First-principles data

crystal & symmetry & case & method & remark & frequency of resonant phonon scattering [THz] \\
\hline
3C-SiC & F-43m & Hf on Si's site, neutral & PBEsol (partly with r²SCAN force constants) + T-matrix & not checked against measurements; from a small supercell, whose images affect the defect strongly & 3.5 \\
diamond-cubic Ge & Fd-3m, cubic & substitutional Cd (CdGe), charge -2 & HSE06 (partly with r²SCAN force constants) + T-matrix & not checked against measurements & 1.7 \\
beta-Si3N4 & P63/m & Au on Si's site, charge -3, Au relaxed off the site & PBEsol (partly with r²SCAN force constants) + T-matrix & not checked against measurements; the defect's scattering is probably a little low; a weak resonance can come from the cell's size; this method makes the pure crystal's conductivity far too high & 2.0 \\
wurtzite GaN & P63mc & Cd on Ga's site, charge -1 & r²SCAN + T-matrix & not checked against measurements; the defect's scattering is probably a little low; a weak resonance can come from the cell's size & 3.1 \\
cubic C & Fd-3m, cubic & substitutional Pt (PtC), charge -1, 3 unpaired electrons & PBEsol (partly with r²SCAN force constants) + T-matrix & not checked against measurements; leaves out scattering by the defect's spin or reorientation; from a small supercell, whose images affect the defect strongly & 4.6 \\
zinc-blende GeSi & - & substitutional La on the Ge site (LaGe), ordered model, charge -1, La relaxed off the site, like an interstitial beside a vacancy & HSE06 (partly with r²SCAN force constants) + T-matrix & not checked against measurements; from a small supercell, whose images affect the defect strongly; the real, disordered material conducts heat much less well; rough, as an atom is too loosely held to be harmonic & 0.95 \\
zinc-blende InP & F-43m, cubic & substitutional La on the In site (LaIn), neutral & r²SCAN + T-matrix & not checked against measurements & 1.2 \\
wurtzite AlN & P63mc, hexagonal & C interstitial (C_i), charge +2 & PBEsol (partly with r²SCAN force constants) + T-matrix & not checked against measurements; the defect's scattering is probably a little low; a weak resonance can come from the cell's size; from a small supercell, whose images affect the defect strongly & 4.2 \\
diamond cubic Si & - & substitutional Ta (TaSi), charge +1, Ta relaxed off the site & HSE06 (partly with r²SCAN force constants) + T-matrix & not checked against measurements; from a small supercell, whose images affect the defect strongly & 2.2 \\
zinc-blende GaAs & F-43m & Ba on Ga's site, charge -1, Ba relaxed off the site & HSE06 (partly with r²SCAN force constants) + T-matrix & not checked against measurements; the defect's scattering is probably a little low; a weak resonance can come from the cell's size; from a small supercell, whose images affect the defect strongly; rough, as an atom is too loosely held to be harmonic & 0.66 \\
zinc-blende GaSb & F-43m & Si on Ga's site, charge +1 & HSE06 (partly with r²SCAN force constants) + T-matrix & not checked against measurements; the defect's scattering is probably a little low; a weak resonance can come from the cell's size & 2.8 \\
periclase (MgO) & - & substitutional Ni on the Mg site (NiMg), neutral, 2 unpaired electrons & PBEsol (partly with r²SCAN force constants) + T-matrix & not checked against measurements; leaves out scattering by the defect's spin or reorientation & 5.9 \\